Computed values

clean (111) surface of copper, surface Cu atom (bonded to 9 Cu, and to C of the adsorbate; level with the adsorbate-free surface's top heavy atom; one of 2 alike) beside intact adsorbed 3-hexyne, surface coverage 0.67 nm⁻² by r2SCAN+rVV10 => shortest bond length Cu-Cu 2.52 Å, longest bond length Cu-Cu 2.56 Å, bond length Cu-C (to the adsorbate) 2.06 Å